{"compound": "F on O's site in amorphous InGaZnO4 of low density (5.24 g/cm³)", "system": "at an O site originally bonded to Ga at 1.86 Å, Ga at 1.90 Å, Zn at 2.03 Å, Zn at 2.27 Å, Fermi level at the conduction band minimum, against ½F2 and ½O2", "method": "HISS", "remark": "a learned potential made the glass; not checked against measurements; one site in one model", "defect formation energy, q = +1 [eV]": 0.15}